{"formula": "Co1 Si2 Y1", "sg": "Cmcm, orthorhombic", "case": "element: Si, hole: whole", "xc": "r2SCAN, with a whole hole", "Si K-edge energy at the first inflection point (full core hole) [eV]": 1838.8, "position of the first Si K-edge XANES peak (full core hole) [eV]": 1844.6, "Si K-edge XANES first-peak cross section (full core hole) [Mb]": 0.174, "photon energy of the most intense Si 1s NEXAFS resonance with a full core hole [eV]": 1844.6}